TaNi9Si2 (space group P4/mmm) by DFT (r2SCAN) → mean atoms-in-molecules (AIM) basin volume for Ta 12.0 Å³, mean atoms-in-molecules (AIM) basin volume for Ni 10.8 Å³, mean atoms-in-molecules (AIM) basin volume for Si 11.2 Å³
Ti2Ta3Mo4 (space group P-3m1) by DFT (r2SCAN) → nearest-neighbour bond length d(Ta–Mo) 2.63 Å, NN Mo–Mo separation 2.64 Å, nearest-neighbour bond length d(Ti–Mo) 2.67 Å
monoclinic ZnCaP2O7 (space group P2_1/c) by DFT (r2SCAN) → modulus of rigidity (G) 40.5 GPa, Young's modulus E 103 GPa, Poisson coefficient 0.27, ρ_calc 3.52 g cm⁻³, hydrostatic bulk modulus 72.8 GPa, universal anisotropy index A^U 0.32
K2MnHf2Te6 (space group C2/m) by r²SCAN+rVV10 → Mn spin moment magnitude (with SOC) 4.45 μ_B
monoclinic PaLa2Cs2Se6 (space group C2/m) by r²SCAN+rVV10 → effective mass of electrons 3.80 m0
monoclinic C16H14BaO8 (space group C2/c) by r²SCAN+SOC → spin splitting of the valence band 0.00 meV, α (VB spin splitting) 0.00 eV Å, CB spin splitting 0.00 meV, conduction-band spin-splitting constant α 0.00 eV Å
RbLiHg2Br6 (space group P1) by r²SCAN+rVV10 → 4p-projected electron count per Rb site in the occupied bands 6.0, mean energy of the filled rubidium 4p states measured from the valence band edge -9.21 eV, 5d-projected electron count per Hg site in the occupied bands 10, mean energy of the filled mercury 5d states measured from the valence band edge -5.56 eV, 4p-projected electron count per Br site in the occupied bands 5.6, mean energy of the filled bromine 4p states measured from the valence band edge -1.29 eV
rhombohedral InRbI4 (space group R3c) by r²SCAN+rVV10 → mean energy of the filled iodine 5p states measured from the valence band edge -1.12 eV
monoclinic IrMnO6 (space group C2) by r²SCAN+rVV10 → largest on-site spin moment (sphere-integrated) 2.20 μ_B
triclinic NaH2As3O9 (space group P-1) by DFT (r2SCAN) → B0 42 GPa
trigonal MnMgCs2H6 (space group P-3m1) by DFT (r2SCAN) → nearest-neighbour bond length d(Mn–H) 1.71 Å, nearest-neighbour bond length d(Mg–H) 1.99 Å, nearest-neighbour bond length d(Cs–H) 3.14 Å
tetragonal HfSiAs (space group P4/nmm) by DFT (r2SCAN) → reflection dip wavelength λ_dip 600 nm, R at the reflectance dip 40 %